First-principles data

HfZrO4 (space group Pc), Cr_Hf defect, polar orthorhombic phase, Hf and Zr in alternate (001) planes, charge -1, spin 3/2, about C1 symmetry
functional: PBEsol on HSE06 geometries
net spin on all the Cr atoms: 2.81 electrons
net spin on all the Hf atoms: 0.02 electrons
net spin on all the O atoms: 0.13 electrons
net spin on all the Zr atoms: 0.04 electrons